Relaxed structures from a DFT study of P on Si's site next to a vacancy of Zr in ZrSiO4 (I41/amd)

They can include metastable forms and reference structures, such as a clean host or a free molecule. Learned potentials proposed many of the starting structures, and made any amorphous part.

A periodic cell (O120PSi29Zr29, charge -1), relaxed in HSE06:
179
Lattice="-9.9233 3.3078 -8.9489 3.3078 9.9233 8.9489 9.9233 -3.3078 -8.9489" pbc="T T T"
O -0.006 1.21 -15.943
O 1.219 3.321 -14.503
O 1.198 -0.004 -13.82
Zr 3.282 0.002 -13.417
Si 0.007 3.312 -13.427
O -3.303 2.097 -12.997
O 3.285 2.118 -13.004
O 0.008 2.101 -12.349
O 0.017 4.525 -12.349
Si -3.303 3.306 -11.918
Si 3.304 3.325 -11.924
O 2.093 -0.001 -11.506
O 4.53 0.008 -11.534
O 2.105 6.69 -11.532
O 4.526 3.312 -10.858
O -4.518 3.29 -10.844
O -2.088 3.311 -10.834
O 2.094 3.317 -10.837
Si 3.324 -0.002 -10.451
Zr 0.001 3.305 -10.456
Zr -6.625 3.34 -10.44
Si 3.309 6.644 -10.439
O 6.609 -1.251 -10.014
O 0.007 1.214 -10.031
O 0.021 5.382 -10.011
O -3.303 1.217 -9.351
O 3.316 1.219 -9.383
O -3.311 5.395 -9.369
O 3.306 5.399 -9.403
O 3.339 7.829 -9.342
Si 6.648 -0.021 -8.968
Zr -3.339 3.312 -8.921
Zr 3.345 3.309 -8.939
Si 0 6.604 -8.932
Zr 3.296 9.902 -8.874
O -7.834 3.287 -8.522
O -5.402 3.282 -8.512
O -1.169 3.268 -8.49
O 1.178 3.262 -8.49
O 5.43 3.276 -8.546
O 1.227 -0.06 -7.928
O 7.835 -0.054 -7.86
O 5.418 0.031 -7.903
O -1.234 6.625 -7.892
O 1.237 6.635 -7.894
O 5.399 6.604 -7.877
Zr 3.333 0.015 -7.476
P 0.005 3.285 -7.452
Si 6.646 3.295 -7.464
Zr -3.298 6.619 -7.451
Zr 3.296 6.599 -7.452
Si -6.627 3.298 -7.448
O 3.344 2.098 -7.078
O 3.336 4.508 -7.078
O -3.319 2.102 -7.042
O -3.322 4.52 -7.043
O 3.311 8.7 -7.009
O -0.003 2.038 -6.595
O 0.003 4.539 -6.645
O 6.573 -2.105 -6.372
O 6.676 2.073 -6.403
O -6.653 4.526 -6.388
O 6.669 4.524 -6.412
O -0.031 8.679 -6.342
Zr -0.004 0.023 -6.098
Zr 6.617 -0.01 -5.964
Si 3.353 3.301 -5.966
Zr -6.612 6.617 -5.98
Zr 6.615 6.607 -5.97
Si -3.332 3.312 -5.945
Zr -0.004 6.517 -5.895
Si 3.292 9.914 -5.938
O 4.512 -0.002 -5.559
O 2.075 0.074 -5.578
O -2.12 6.642 -5.56
O 2.113 6.611 -5.563
O 4.535 6.604 -5.553
O 8.712 0 -5.544
O -4.543 6.621 -5.527
O 4.657 3.307 -4.995
O -4.618 3.303 -4.934
O 2.234 3.29 -4.85
O 8.738 3.291 -4.895
O -2.122 9.932 -4.88
O 2.077 9.929 -4.875
O -2.227 3.318 -4.803
Si 3.284 0.011 -4.49
Zr 6.636 3.301 -4.476
Si -3.315 6.624 -4.471
Si 3.316 6.614 -4.481
Zr -0.018 9.915 -4.468
O 6.634 1.207 -4.051
O 6.631 5.402 -4.063
O -0.023 5.488 -4.122
O 6.614 7.829 -4.053
O -6.625 7.868 -4.037
O 0.021 7.91 -3.995
O -0.392 1.753 -3.467
O -3.343 1.177 -3.387
O 3.336 1.193 -3.389
O -3.327 5.419 -3.388
O 3.359 5.425 -3.39
O 9.953 5.383 -3.423
O -3.317 7.847 -3.402
O 3.299 7.84 -3.422
Zr -3.309 3.28 -3.081
Zr 3.284 3.314 -3.071
Zr 9.916 3.314 -2.979
Si 0.008 6.619 -3.01
Si 6.613 6.612 -2.985
Zr -3.306 9.941 -2.981
Zr 3.295 9.911 -2.986
Si -0.096 0.21 -2.845
O -1.032 2.689 -2.573
O 5.423 3.301 -2.598
O -5.419 9.991 -2.59
O -1.228 9.959 -2.55
O 7.849 3.306 -2.547
O 1.216 9.955 -2.545
O 1.466 3.345 -2.292
O 1.184 0.1 -1.871
O -1.209 6.639 -1.919
O 1.212 6.592 -1.899
O 5.405 6.635 -1.904
O 7.822 6.592 -1.905
Si 0.161 3.211 -1.464
Si 6.606 3.305 -1.497
Zr -3.283 6.606 -1.507
Zr 3.311 6.584 -1.5
Zr 9.89 6.598 -1.456
Si -0.006 9.932 -1.486
O -3.179 4.477 -1.125
O 9.912 4.503 -1.076
O -3.321 8.714 -1.081
O 3.303 8.696 -1.114
O -3.325 11.147 -1.08
O 3.409 2.06 -1.019
O 3.439 4.565 -1.02
O -0.149 4.472 -0.492
O 6.595 4.521 -0.419
O -0.018 8.706 -0.425
O 6.651 8.709 -0.426
O 0.077 2.057 -0.32
Si 3.345 3.315 -0.009
Zr 0 6.6 -0.038
Zr 6.601 6.613 0.002
Si -3.317 9.93 -0.007
Si 3.312 9.9 -0.044
O -2.076 6.613 0.396
O 2.089 6.616 0.429
O 8.688 6.585 0.436
O 4.524 6.672 0.442
O 11.119 6.592 0.48
O 2.101 3.351 1.05
O 2.09 9.863 1.023
O 4.527 3.303 1.114
O -2.096 9.941 1.062
Zr -0.001 3.297 1.493
Si 3.303 6.631 1.501
Si 9.893 6.576 1.53
Zr -0.015 9.928 1.484
O 0.01 5.395 1.882
O 6.586 5.415 1.913
O 0.006 7.83 1.901
O 6.616 7.849 1.915
O 3.314 5.423 2.585
O 3.295 7.845 2.598
O -3.338 12.008 2.572
Si 0.016 6.61 2.964
Si 6.599 6.63 2.983
O -1.207 9.911 3.391
O 1.221 9.975 3.368
O 1.237 6.619 4.04
O 5.373 6.646 4.049
Zr 3.305 6.622 4.484
Si 0.014 9.916 4.461
O 3.295 9.154 4.836
O 6.57 8.71 5.526
O 2.049 9.85 7.17

A periodic cell (O120PSi29Zr29, charge -3), relaxed in HSE06:
179
Lattice="-9.9233 3.3078 -8.9489 3.3078 9.9233 8.9489 9.9233 -3.3078 -8.9489" pbc="T T T"
O -0.032 1.226 -15.975
Si -0.009 0.002 -14.915
O 1.207 3.307 -14.509
O 1.211 -0.01 -13.849
Zr 3.326 0.007 -13.434
Si 0.002 3.313 -13.416
O -3.308 2.133 -12.99
O 3.281 2.096 -12.992
O 0.027 2.078 -12.375
O 0.029 4.551 -12.38
Zr 0 0.014 -11.936
P -3.308 3.308 -11.949
Si 3.267 3.312 -11.918
O 2.095 -0.012 -11.514
O 4.524 -0.001 -11.501
O 2.094 6.633 -11.515
O -4.563 3.306 -11.139
O -2.053 3.311 -11.139
O 4.507 3.312 -10.866
O 2.066 3.308 -10.833
Si 3.306 -0.002 -10.436
Zr -6.525 3.307 -10.376
Zr -0.092 3.309 -10.376
Si 3.307 6.616 -10.441
O 6.623 -1.216 -10.023
O 0.022 1.194 -10.04
O 6.607 1.217 -10.023
O 0.019 5.424 -10.04
O 3.314 1.213 -9.364
O 3.312 5.403 -9.367
O 3.303 7.829 -9.367
O -3.306 5.517 -9.333
Si 6.615 0 -8.958
Zr 3.302 3.306 -8.952
Si 0.004 6.62 -8.949
O -5.511 3.314 -8.611
O -1.105 3.302 -8.611
O -7.922 3.311 -8.463
O 1.306 3.305 -8.463
O 5.402 3.3 -8.527
O 1.228 0.001 -7.886
O 5.405 -0.005 -7.876
O 7.825 0.005 -7.876
O -1.19 6.641 -7.861
O 1.227 6.608 -7.882
O 5.388 6.624 -7.882
Si -6.624 3.314 -7.479
Si 0.008 3.302 -7.479
Si 6.612 3.306 -7.45
Zr -3.311 6.479 -7.526
Zr 3.307 6.616 -7.453
Zr 3.301 -0.007 -7.449
O 3.339 2.083 -7.026
O 3.341 4.528 -7.029
O 3.273 8.704 -7.029
O -3.305 1.966 -6.806
O -3.312 4.65 -6.806
O 6.616 -2.091 -6.368
O 0 2.092 -6.376
O 6.614 2.092 -6.368
O -6.617 4.524 -6.376
O -0.004 4.514 -6.382
O 6.598 4.52 -6.376
O 0.016 8.712 -6.376
Zr 6.615 0 -5.985
Si -3.308 3.308 -5.975
Si 3.316 3.306 -5.966
Zr -6.603 6.613 -5.961
Zr -0.024 6.599 -5.969
Zr 6.638 6.632 -5.969
O 2.1 0.002 -5.56
O 4.531 -0.006 -5.54
O 8.699 0.006 -5.54
O 2.09 6.604 -5.548
O 4.525 6.628 -5.548
O -4.564 6.677 -5.499
O -2.065 6.674 -5.502
O -4.524 3.308 -4.852
O -2.092 3.308 -4.852
O 2.096 3.318 -4.9
O 4.53 3.302 -4.892
O 8.704 3.329 -4.905
O -2.089 9.903 -4.905
O 2.084 9.929 -4.892
Si 3.305 -0.005 -4.467
Zr -0.019 3.301 -4.485
Zr 6.616 3.341 -4.456
Si -3.314 6.629 -4.482
Si 3.307 6.616 -4.478
Zr -0.002 9.89 -4.456
O 0.001 5.39 -4.065
O 6.613 7.842 -4.065
O 0.026 1.212 -4.043
O 6.615 1.176 -4.041
O 6.595 5.412 -4.043
O -6.661 7.838 -4.041
O 0.02 7.82 -4.043
O -3.296 1.206 -3.402
O 3.28 1.231 -3.426
O -3.32 5.41 -3.402
O 3.323 5.399 -3.408
O 9.922 5.401 -3.381
O -3.307 7.831 -3.381
O 3.292 7.833 -3.408
Si 0.04 -0.003 -2.969
Zr -3.308 3.308 -3.007
Zr 3.307 3.295 -2.988
Zr 9.92 3.305 -2.988
Si 0.001 6.593 -2.98
Si 6.614 6.639 -2.98
Zr -3.306 9.927 -2.988
O -1.217 3.309 -2.552
O 1.211 3.321 -2.565
O 5.405 3.317 -2.59
O 7.824 3.324 -2.593
O -5.403 9.906 -2.566
O -1.21 9.908 -2.593
O 1.209 9.914 -2.59
O 1.241 0.001 -1.884
O -1.226 6.57 -1.924
O 1.225 6.564 -1.923
O 5.389 6.668 -1.923
O 7.84 6.662 -1.924
Si 0.001 3.31 -1.488
Si 6.615 3.34 -1.487
Zr -3.313 6.614 -1.502
Zr 3.307 6.616 -1.496
Zr 9.928 6.618 -1.502
Si 0 9.891 -1.487
O 3.285 2.114 -1.091
O 3.315 4.532 -1.074
O 9.921 4.536 -1.064
O -3.306 8.696 -1.064
O 3.299 8.7 -1.074
O -3.328 11.115 -1.091
O 6.615 4.642 -0.523
O 0 8.59 -0.523
O -0.007 2.095 -0.415
O -0.001 4.517 -0.406
O 6.616 8.715 -0.406
O -0.003 11.023 -0.385
Zr 0.005 0.002 -0.003
Si 3.303 3.313 -0.002
Zr -0.002 6.624 0.011
Zr 6.616 6.608 0.011
Si -3.313 9.92 0
Si 3.311 9.919 -0.002
O -2.099 6.599 0.425
O 2.096 6.607 0.419
O 4.518 6.625 0.419
O 8.714 6.633 0.425
O 11.136 6.624 0.421
O 2.078 3.307 1.063
O 4.495 3.335 1.087
O -2.118 9.899 1.088
O 2.12 9.897 1.087
Zr 0.003 10.061 1.423
Zr 0.006 3.315 1.5
Si 3.307 6.616 1.494
Si 9.926 6.618 1.499
O 0 5.405 1.929
O 6.616 5.384 1.881
O -0.001 7.848 1.881
O 6.615 7.826 1.929
O 3.287 5.405 2.57
O 3.327 7.827 2.57
O -3.304 12.025 2.567
Si 6.615 6.576 2.969
Si 0 6.656 2.969
Zr 3.294 9.926 2.988
O -1.244 9.866 3.447
O 1.255 9.862 3.45
O 5.401 6.579 4.05
O 1.214 6.653 4.05
Zr 3.307 6.616 4.475
Si 0.005 9.911 4.467
O 3.353 8.702 4.908
O 6.586 8.681 5.518
O 2.108 9.92 7.032

A periodic cell (O120PSi29Zr29, charge -1), relaxed in DD-r2SCAN (25.7% exact exchange):
179
Lattice="-9.8774 3.2925 -8.9279 3.2925 9.8774 8.9279 9.8774 -3.2925 -8.9279" pbc="T T T"
O -0.003 1.203 -15.904
O 1.214 3.305 -14.467
O 1.198 -0.005 -13.794
Zr 3.274 0.004 -13.389
Si 0.008 3.294 -13.398
O -3.287 2.082 -12.964
O 3.272 2.11 -12.972
O 0.01 2.088 -12.328
O 0.018 4.502 -12.327
Si -3.287 3.287 -11.893
Si 3.29 3.313 -11.9
O 2.088 -0.003 -11.477
O 4.518 0.008 -11.505
O 2.093 6.66 -11.499
O -4.497 3.27 -10.825
O -2.076 3.293 -10.817
O 2.085 3.301 -10.819
O 4.507 3.296 -10.84
Si 3.315 -0.004 -10.431
Zr -6.592 3.321 -10.418
Zr 0.003 3.287 -10.435
Si 3.295 6.611 -10.416
O 6.585 -1.248 -9.988
O 0.009 1.208 -10.004
O 0.021 5.354 -9.984
O 3.303 1.212 -9.369
O -3.297 5.367 -9.355
O 3.292 5.37 -9.388
O -3.285 1.209 -9.338
O 3.325 7.791 -9.325
Si 6.62 -0.023 -8.95
Zr -3.32 3.294 -8.904
Zr 3.328 3.291 -8.921
Si 0 6.571 -8.912
Zr 3.281 9.852 -8.854
O 1.175 3.245 -8.467
O -7.797 3.272 -8.499
O -5.374 3.265 -8.489
O -1.164 3.252 -8.468
O 5.403 3.257 -8.523
O 1.223 -0.059 -7.914
O 5.392 0.03 -7.894
O -1.229 6.592 -7.879
O 1.232 6.603 -7.882
O 5.374 6.572 -7.865
O 7.8 -0.057 -7.847
Zr 3.317 0.013 -7.462
Si -6.594 3.284 -7.433
P 0.006 3.269 -7.437
Si 6.614 3.278 -7.448
Zr -3.282 6.587 -7.436
Zr 3.282 6.567 -7.436
O 3.324 2.084 -7.058
O 3.318 4.486 -7.058
O -3.298 2.088 -7.024
O -3.301 4.498 -7.024
O 3.298 8.657 -6.988
O -0.003 2.028 -6.586
O 0.004 4.517 -6.636
O 6.543 -2.099 -6.364
O 6.643 2.06 -6.394
O -6.619 4.507 -6.38
O 6.636 4.501 -6.403
O -0.03 8.633 -6.334
Zr -0.004 0.022 -6.081
Zr 6.586 -0.013 -5.952
Si 3.329 3.284 -5.954
Zr -6.581 6.591 -5.967
Zr 6.587 6.576 -5.958
Si -3.306 3.294 -5.934
Zr -0.004 6.481 -5.881
Si 3.28 9.866 -5.925
O 2.061 0.072 -5.556
O 4.491 -0.005 -5.545
O 8.671 -0.002 -5.528
O -4.521 6.588 -5.512
O -2.108 6.611 -5.545
O 2.103 6.578 -5.547
O 4.516 6.573 -5.536
O 4.628 3.289 -4.988
O -4.586 3.286 -4.93
O 8.695 3.272 -4.892
O -2.109 9.882 -4.876
O 2.069 9.881 -4.871
O -2.202 3.297 -4.803
O 2.214 3.271 -4.846
Si 3.271 0.009 -4.48
Zr 6.603 3.284 -4.468
Si -3.299 6.591 -4.463
Si 3.301 6.582 -4.473
Zr -0.016 9.864 -4.46
O 6.601 5.375 -4.051
O -0.027 5.451 -4.107
O 6.602 1.199 -4.039
O -6.594 7.837 -4.024
O 6.587 7.794 -4.041
O 0.024 7.865 -3.984
O -0.391 1.72 -3.468
O -3.326 1.17 -3.385
O 3.326 1.186 -3.387
O -3.309 5.39 -3.389
O 3.345 5.397 -3.389
O 9.906 5.355 -3.422
O -3.302 7.809 -3.401
O 3.285 7.803 -3.421
Zr -3.279 3.263 -3.077
Zr 3.267 3.297 -3.067
Zr 9.871 3.296 -2.974
Si 0.008 6.579 -3.004
Si 6.583 6.581 -2.981
Zr -3.289 9.892 -2.976
Zr 3.284 9.864 -2.981
Si -0.094 0.186 -2.843
O -1.028 2.656 -2.577
O 5.395 3.284 -2.591
O -5.391 9.946 -2.579
O 7.813 3.288 -2.539
O -1.221 9.907 -2.542
O 1.214 9.905 -2.537
O 1.452 3.323 -2.29
O 1.182 0.091 -1.878
O -1.205 6.608 -1.921
O 1.208 6.556 -1.902
O 5.38 6.604 -1.908
O 7.788 6.559 -1.908
Si 0.152 3.189 -1.47
Si 6.574 3.287 -1.497
Zr -3.268 6.572 -1.505
Zr 3.295 6.553 -1.5
Zr 9.844 6.565 -1.455
Si -0.003 9.882 -1.486
O -3.158 4.455 -1.12
O 9.865 4.48 -1.07
O -3.305 8.67 -1.074
O 3.29 8.654 -1.108
O -3.307 11.094 -1.074
O 3.392 2.049 -1.016
O 3.422 4.541 -1.02
O -0.157 4.447 -0.506
O 6.564 4.499 -0.426
O -0.014 8.661 -0.431
O 6.623 8.667 -0.434
O 0.072 2.042 -0.331
Si 3.329 3.299 -0.012
Zr 0 6.565 -0.042
Zr 6.571 6.581 -0.001
Si -3.3 9.882 -0.009
Si 3.299 9.853 -0.044
O -2.066 6.581 0.399
O 2.078 6.582 0.43
O 4.504 6.639 0.442
O 8.648 6.552 0.438
O 11.07 6.557 0.482
O 2.089 3.336 1.037
O 2.082 9.818 1.016
O 4.507 3.288 1.104
O -2.083 9.892 1.052
Zr -0.001 3.278 1.485
Si 9.848 6.541 1.524
Si 3.288 6.599 1.494
Zr -0.012 9.879 1.477
O 0.01 5.367 1.878
O 6.555 5.387 1.911
O 0.007 7.792 1.9
O 6.585 7.812 1.914
O 3.299 5.399 2.572
O 3.279 7.811 2.58
O -3.319 11.952 2.558
Si 0.015 6.576 2.955
Si 6.569 6.598 2.974
O -1.2 9.863 3.385
O 1.219 9.926 3.367
O 1.231 6.587 4.023
O 5.348 6.615 4.033
Si 0.014 9.868 4.449
Zr 3.289 6.608 4.473
O 3.277 9.074 4.832
O 6.542 8.666 5.506
O 2.04 9.794 7.146

A periodic cell (O120PSi29Zr29, charge -3), relaxed in DD-r2SCAN (25.7% exact exchange):
179
Lattice="-9.8774 3.2925 -8.9279 3.2925 9.8774 8.9279 9.8774 -3.2925 -8.9279" pbc="T T T"
O -0.031 1.221 -15.933
Si -0.008 0.002 -14.88
O 1.201 3.291 -14.47
O 1.206 -0.01 -13.821
Zr 3.31 0.006 -13.402
Si 0.001 3.298 -13.383
O -3.293 2.121 -12.954
O 3.263 2.085 -12.956
O 0.028 4.53 -12.354
O 0.026 2.067 -12.35
Zr 0 0.013 -11.907
P -3.294 3.292 -11.921
Si 3.249 3.296 -11.889
O 2.084 -0.014 -11.481
O 4.504 -0.002 -11.468
O 2.083 6.603 -11.482
O -4.543 3.289 -11.117
O -2.044 3.295 -11.117
O 2.052 3.291 -10.811
O 4.484 3.296 -10.845
Si 3.29 -0.004 -10.411
Si 3.291 6.585 -10.416
Zr -6.492 3.291 -10.349
Zr -0.095 3.294 -10.348
O 6.592 -1.212 -9.994
O 0.022 1.188 -10.011
O 6.576 1.212 -9.994
O 0.02 5.398 -10.011
O 3.295 5.376 -9.35
O 3.288 7.793 -9.35
O -3.296 1.104 -9.317
O 3.298 1.207 -9.347
O -3.292 5.481 -9.317
Si 6.584 0 -8.937
Zr 3.283 3.29 -8.93
Si 0.004 6.589 -8.928
O -5.478 3.298 -8.584
O -1.11 3.287 -8.584
O 5.374 3.284 -8.503
O -7.88 3.295 -8.437
O 1.293 3.289 -8.438
O 1.224 0 -7.872
O 5.378 -0.006 -7.862
O 7.79 0.005 -7.862
O 1.222 6.577 -7.869
O 5.361 6.592 -7.869
O -1.186 6.612 -7.848
Si -6.587 3.298 -7.46
Si 0 3.286 -7.46
Zr -3.297 6.45 -7.512
Zr 3.285 -0.009 -7.431
Si 6.579 3.29 -7.433
Zr 3.291 6.585 -7.435
O 3.322 2.071 -7.005
O 3.324 4.507 -7.008
O 3.259 8.663 -7.008
O -3.29 1.956 -6.785
O -3.297 4.628 -6.785
O 6.586 -2.081 -6.358
O -0.003 2.081 -6.365
O 6.582 2.08 -6.358
O -6.585 4.503 -6.365
O -0.007 4.494 -6.371
O 6.565 4.499 -6.366
O 0.018 8.67 -6.366
Zr 6.584 0 -5.971
Si -3.294 3.292 -5.961
Si 3.298 3.29 -5.952
Zr -0.024 6.569 -5.955
Zr 6.607 6.6 -5.955
Zr -6.573 6.582 -5.947
O 2.089 0.001 -5.542
O 4.511 -0.007 -5.521
O 8.657 0.006 -5.521
O -4.544 6.647 -5.482
O -2.056 6.644 -5.486
O 2.079 6.573 -5.529
O 4.504 6.596 -5.529
O 2.084 3.302 -4.893
O 4.509 3.286 -4.886
O 8.661 3.314 -4.899
O -2.079 9.855 -4.899
O 2.074 9.884 -4.886
O -4.505 3.292 -4.845
O -2.082 3.292 -4.845
Si 3.289 -0.006 -4.456
Zr -0.02 3.286 -4.474
Si -3.3 6.598 -4.472
Si 3.291 6.585 -4.467
Zr 6.585 3.323 -4.446
Zr -0.002 9.846 -4.446
O 0.027 1.207 -4.028
O 6.583 1.17 -4.026
O 0 5.365 -4.049
O 6.564 5.383 -4.028
O -6.634 7.802 -4.026
O 0.019 7.786 -4.028
O 6.582 7.804 -4.049
O -3.281 1.2 -3.399
O 3.264 1.225 -3.422
O -3.306 5.384 -3.399
O 3.306 5.372 -3.404
O 9.876 5.374 -3.378
O -3.293 7.795 -3.378
O 3.276 7.797 -3.404
Si 0.042 -0.004 -2.961
Zr -3.294 3.292 -3.001
Zr 3.29 3.278 -2.98
Zr 9.874 3.289 -2.981
Si 0 6.563 -2.972
Si 6.583 6.606 -2.972
Zr -3.291 9.88 -2.981
O 1.206 3.306 -2.553
O 5.378 3.298 -2.579
O 7.789 3.304 -2.582
O -5.378 9.859 -2.555
O -1.206 9.865 -2.582
O 1.205 9.872 -2.579
O -1.214 3.294 -2.54
O 1.239 0.001 -1.883
O -1.222 6.542 -1.923
O 1.219 6.535 -1.922
O 5.364 6.634 -1.922
O 7.804 6.628 -1.923
Si 0 3.296 -1.483
Si 6.584 3.315 -1.484
Zr -3.3 6.583 -1.498
Zr 3.291 6.585 -1.492
Zr 9.883 6.587 -1.498
Si -0.001 9.854 -1.484
O 3.268 2.103 -1.083
O 3.298 4.511 -1.066
O 9.875 4.516 -1.056
O -3.293 8.653 -1.056
O 3.284 8.658 -1.066
O -3.314 11.064 -1.083
O 6.584 4.611 -0.524
O -0.001 8.558 -0.524
O -0.007 2.085 -0.419
O -0.003 4.499 -0.41
O 6.585 8.671 -0.41
Zr 0.007 0.002 -0.002
Si 3.287 3.297 -0.002
Zr -0.003 6.595 0.011
Zr 6.586 6.574 0.011
Si -3.298 9.873 0
Si 3.296 9.872 -0.002
O -2.09 6.568 0.429
O 2.085 6.577 0.423
O 4.498 6.592 0.423
O 8.673 6.601 0.429
O 11.086 6.593 0.425
O 2.067 3.292 1.055
O 4.474 3.321 1.08
O 2.109 9.848 1.08
O -2.109 9.85 1.08
Zr 0.002 10.012 1.416
Zr 0.005 3.301 1.497
Si 3.291 6.585 1.49
Si 9.881 6.587 1.495
O -0.001 5.381 1.929
O 6.585 5.355 1.881
O -0.002 7.814 1.881
O 6.584 7.788 1.929
O 3.27 5.378 2.559
O 3.313 7.791 2.559
O -3.287 11.968 2.557
Si 6.584 6.543 2.962
Si -0.001 6.627 2.962
Zr 3.279 9.88 2.981
O -1.238 9.818 3.442
O 1.249 9.814 3.445
O 5.374 6.546 4.035
O 1.208 6.623 4.035
Zr 3.291 6.585 4.464
Si 0.005 9.864 4.456
O 3.339 8.66 4.902
O 6.555 8.64 5.501
O 2.099 9.873 7.011

A periodic cell (O120PSi29Zr29, charge -1), relaxed in r2SCAN:
179
Lattice="-9.9343 3.3114 -8.9818 3.3114 9.9343 8.9818 9.9343 -3.3114 -8.9818" pbc="T T T"
O -0.003 1.211 -16
O 1.222 3.324 -14.555
O 1.206 -0.005 -13.877
Zr 3.293 0.003 -13.469
Si 0.008 3.313 -13.478
O 3.29 2.121 -13.051
O -3.307 2.094 -13.043
O 0.01 2.099 -12.401
O 0.018 4.53 -12.401
Si -3.306 3.306 -11.965
Si 3.309 3.331 -11.971
O 4.544 0.008 -11.576
O 2.104 6.698 -11.569
O 2.099 -0.003 -11.547
O -4.524 3.289 -10.89
O -2.087 3.312 -10.882
O 2.096 3.32 -10.884
O 4.534 3.314 -10.905
Si 3.334 -0.004 -10.494
Zr -6.63 3.34 -10.481
Zr 0.003 3.306 -10.496
Si 3.313 6.649 -10.479
O 0.009 1.215 -10.065
O 6.62 -1.257 -10.048
O 0.021 5.384 -10.044
O -3.304 1.216 -9.393
O 3.322 1.22 -9.425
O -3.316 5.397 -9.411
O 3.311 5.4 -9.444
O 3.344 7.836 -9.381
Si 6.658 -0.023 -9.004
Zr -3.339 3.313 -8.957
Zr 3.348 3.31 -8.974
Si 0.001 6.609 -8.966
Zr 3.301 9.909 -8.909
O -7.843 3.29 -8.551
O 5.433 3.275 -8.575
O -5.404 3.285 -8.541
O -1.172 3.269 -8.519
O 1.184 3.262 -8.518
O 1.231 -0.06 -7.962
O 7.847 -0.058 -7.894
O 5.423 0.031 -7.941
O -1.237 6.63 -7.926
O 1.24 6.641 -7.928
O 5.404 6.61 -7.912
Zr 3.337 0.013 -7.507
Si -6.632 3.302 -7.478
P 0.006 3.287 -7.479
Si 6.653 3.296 -7.493
Zr -3.301 6.625 -7.481
Zr 3.301 6.605 -7.481
O -3.316 2.1 -7.066
O 3.342 2.096 -7.101
O -3.319 4.525 -7.067
O 3.336 4.513 -7.101
O 3.317 8.706 -7.031
O 0.004 4.542 -6.669
O -0.002 2.04 -6.616
O 6.581 -2.11 -6.402
O 6.682 2.071 -6.433
O -6.657 4.533 -6.418
O 6.674 4.528 -6.442
O -0.029 8.682 -6.372
Zr -0.004 0.022 -6.118
Zr 6.624 -0.013 -5.988
Si -3.325 3.313 -5.969
Si 3.348 3.303 -5.989
Zr -6.619 6.628 -6.003
Zr 6.625 6.614 -5.995
Si 3.299 9.923 -5.961
Zr -0.003 6.52 -5.916
O 4.518 -0.004 -5.579
O 8.72 -0.003 -5.561
O 2.072 0.074 -5.59
O -2.119 6.65 -5.578
O 2.114 6.616 -5.581
O 4.543 6.61 -5.571
O -4.548 6.626 -5.546
O -4.613 3.306 -4.959
O 4.655 3.308 -5.018
O 2.222 3.292 -4.876
O 8.744 3.291 -4.921
O -2.121 9.939 -4.905
O 2.08 9.939 -4.9
O -2.21 3.319 -4.832
Si 3.29 0.009 -4.507
Zr 6.641 3.303 -4.495
Si -3.318 6.63 -4.49
Si 3.321 6.62 -4.5
Zr -0.016 9.921 -4.487
O 6.64 1.207 -4.064
O 6.639 5.404 -4.076
O -0.026 5.477 -4.133
O 6.624 7.839 -4.067
O -6.632 7.882 -4.049
O 0.024 7.91 -4.01
O -0.385 1.727 -3.508
O -3.346 1.178 -3.405
O 3.344 1.195 -3.407
O -3.327 5.421 -3.409
O 3.365 5.427 -3.41
O 9.964 5.385 -3.442
O 3.303 7.849 -3.441
O -3.322 7.856 -3.421
Zr -3.299 3.282 -3.097
Zr 3.283 3.316 -3.087
Zr 9.926 3.315 -2.992
Si 0.009 6.616 -3.024
Si 6.621 6.618 -2.999
Zr -3.308 9.95 -2.994
Zr 3.303 9.921 -2.999
Si -0.094 0.187 -2.861
O -1.045 2.677 -2.584
O 5.424 3.302 -2.606
O 7.858 3.307 -2.554
O -5.421 10.003 -2.595
O -1.229 9.964 -2.558
O 1.221 9.962 -2.554
O 1.457 3.347 -2.311
O 1.19 0.09 -1.888
O -1.212 6.646 -1.934
O 1.216 6.592 -1.914
O 5.41 6.643 -1.919
O 7.833 6.596 -1.919
Si 0.154 3.208 -1.478
Si 6.611 3.306 -1.506
Zr -3.287 6.611 -1.515
Zr 3.315 6.59 -1.509
Zr 9.901 6.603 -1.464
Si -0.003 9.939 -1.495
O -3.175 4.481 -1.128
O 9.922 4.507 -1.077
O -3.324 8.719 -1.082
O 3.308 8.702 -1.115
O -3.326 11.16 -1.081
O 3.408 2.06 -1.023
O 3.441 4.568 -1.027
O -0.158 4.474 -0.508
O 6.6 4.526 -0.428
O -0.014 8.71 -0.434
O 6.662 8.715 -0.436
O 0.078 2.054 -0.331
Si 3.348 3.318 -0.011
Zr 0 6.603 -0.043
Zr 6.609 6.619 -0.001
Si -3.319 9.939 -0.009
Si 3.318 9.909 -0.044
O -2.077 6.619 0.4
O 2.089 6.62 0.431
O 8.697 6.589 0.441
O 4.531 6.677 0.444
O 11.135 6.595 0.484
O 2.1 3.356 1.045
O 2.093 9.874 1.022
O 4.534 3.306 1.11
O -2.094 9.949 1.059
Zr 0 3.297 1.495
Si 3.307 6.636 1.503
Si 9.905 6.579 1.534
Zr -0.012 9.936 1.487
O 0.009 5.397 1.889
O 6.593 5.417 1.922
O 0.007 7.838 1.911
O 6.624 7.858 1.925
O 3.319 5.428 2.588
O 3.298 7.857 2.595
O -3.337 12.019 2.575
Si 0.015 6.614 2.973
Si 6.607 6.636 2.992
O -1.208 9.92 3.405
O 1.227 9.984 3.386
O 1.239 6.625 4.048
O 5.378 6.654 4.058
Zr 3.308 6.645 4.501
Si 0.015 9.924 4.476
O 3.298 9.125 4.86
O 6.581 8.716 5.54
O 2.052 9.851 7.189
